First-principles data

1. HgCoMn$_2$Se$_4$ [Pmn2$_1$]: r²SCAN density 5.68 g/cm³, energy above competing phases 12 meV/atom, cohesive energy 3.32 eV/atom
2. Na$_2$NiO$_2$ [Cmc2$_1$]: r2SCAN+rVV10 shear modulus 32 GPa, Young's modulus 86 GPa
3. CeScPaO$_6$ [Imm2], no spin: r²SCAN bulk modulus 208 GPa
4. KBaLaTeO$_6$ [P2$_1$]: r²SCAN computed band gap 4.09 eV
5. K$_8$Ni$_2$Se$_2$Cl$_7$ [I4/mmm]: PBE largest atomic moment 0.81 μB, magnetisation 0.05 T, size of the spin polarisation at Fermi level 58 %, lead of parallel spins over the best other order 0.0 meV per magnetic atom
6. Cs2TlBiSb2 [R3m]: r2SCAN+rVV10 energy of formation -0.41 eV per atom
7. Na$_2$SnSe$_3$ [P2$_1$/c]: r2SCAN+rVV10 energy of formation -0.92 eV per atom
8. LaRhPb [P-62m]: r²SCAN density 10.35 g/cm³, cohesive energy 4.83 eV/atom, states at Fermi level 0.95 per eV per atom